| formula | space group | theory | result |
|---|---|---|---|
| LaGe5 | Immm | r2SCAN | average volume per atom 21.2 Å^3/atom |
| Ba3Ti2O7 | Fmm2 | r2SCAN | shear modulus G 53 GPa; Young's modulus 135 GPa |